First-principles data

compound & symmetry & theory & result \\
\hline
triclinic CsRh(HF$_2$)F$_4$ & P$\bar{1}$ & r²SCAN & hole mass (at 2° from the normal to the ac plane) 5.7 m_e; hole mass (at 3° from a) 12 m_e \\
orthorhombic SrIn$_2$Te$_2$Se$_2$ & Cccm & r²SCAN+rVV10 & hole mass (along b) 0.41 m_e; hole mass (along c) 1.2 m_e; hole mass (along a) 1.2 m_e \\
monoclinic SrSc$_4$Si$_5$O$_{17}$ & P2$_1$/m & r²SCAN & hole mass (at 2° from a) 5.9 m_e; hole mass (along b) 8.8 m_e; hole mass (at 2° from the normal to the ab plane) 17 m_e \\
orthorhombic AgCrSnSe$_2$S$_2$ & Imm2 & r²SCAN & hole mass (along a) 1.3 m_e; hole mass (along c) 1.6 m_e; hole mass (along b) 2.3 m_e \\
orthorhombic MgMnHfS$_4$ & Imma & r²SCAN & hole mass (along a) 0.68 m_e; hole mass (along b) 1.2 m_e; hole mass (along c) 3.5 m_e \\
monoclinic NaY(PO$_4$)F & C2/m & r²SCAN & hole mass (at 21° from the normal to the ab plane) 4.1 m_e; hole mass (along b) 13 m_e; hole mass (at 10° from [10−1]) 17 m_e \\
tetragonal Sr$_2$MnTe$_2$F$_2$ & P$\bar{4}$m2 & r²SCAN & hole mass (in the ab plane) 0.63 m_e \\
orthorhombic RbBeScTe$_3$ & Cmcm & r²SCAN+rVV10 & hole mass (along a) 0.15 m_e; hole mass (along c) 0.95 m_e; hole mass (along b) 2.8 m_e \\
monoclinic BaSiAs$_2$ & C2/c & r²SCAN+rVV10 & hole mass (along b) 1.1 m_e; hole mass (at 3° from the normal to the bc plane) 1.1 m_e; hole mass (at 3° from c) 5.0 m_e \\
rhombohedral RbPrSe$_2$ & R$\bar{3}$m & r²SCAN+rVV10 & hole mass (in the ab plane) 0.56 m_e; hole mass (along c) 3.0 m_e \\
LiAc3V2O9 & C2 & r²SCAN+U & hole mass (along b) 3.4 m_e; hole mass (at 3° from c) 7.5 m_e; hole mass (at 3° from the normal to the bc plane) 19 m_e \\
triclinic BaSnH$_2$Cl$_8$ & P$\bar{1}$ & r²SCAN+rVV10 & hole mass (at 10° from [1−10]) 1.7 m_e; hole mass (at 14° from [110]) 3.8 m_e; hole mass (at 4° from the normal to the ab plane) 21 m_e \\
CsNaAg2Se2 & P-3m1 & r²SCAN+rVV10 & hole mass (in the ab plane) 0.32 m_e; hole mass (along c) 5.3 m_e \\
monoclinic C$_{12}$H$_{15}$ClO$_3$ & P2$_1$ & r²SCAN+rVV10 & hole mass (along b) 3.2 m_e; hole mass (at 5° from the normal to the bc plane) 4.7 m_e; hole mass (at 5° from c) 24 m_e \\
RbHfSe3 & C2/m, no. 12 & r²SCAN+rVV10 & hole mass (along b) 0.36 m_e; hole mass (at 24° from the normal to the ab plane) 0.50 m_e \\
C8H19AlCl2N2 & P21 & r²SCAN+rVV10 & hole mass (along b) 9.6 m_e; hole mass (along [10−1]) 11 m_e; hole mass (at 20° from [101]) 28 m_e \\